Simulation summary

S on N's site next to a vacancy of Al in wurtzite AlN [P63mc] (charge 0, spin 1, about Cs symmetry, nucleus: Al with 4 N at 1.88 to 1.89 Å, 1.88 Å from the atom with the most spin, mean of 2 alike) was studied in PBEsol on HSE06 geometries (remark: the isotropic part lacks core polarization), where its isotropic ²⁷Al hyperfine coupling a equals -12.2 MHz and its axial ²⁷Al hyperfine coupling b (A∥ = a + 2b) equals 0.46 MHz.

Cd replacing Al (Cd$_{Al}$) in alpha-Al$_{2}$O$_{3}$ (charge 0, spin 1/2, about C1 symmetry, nucleus: Al with 6 O at 1.84 to 1.97 Å, 1.89 Å from the atom with the most spin) was studied in r²SCAN on HSE06 geometries (remark: the isotropic part lacks core polarization), where its isotropic ²⁷Al hyperfine coupling a equals -8.30 MHz and its axial ²⁷Al hyperfine coupling b (A∥ = a + 2b) equals 0.27 MHz.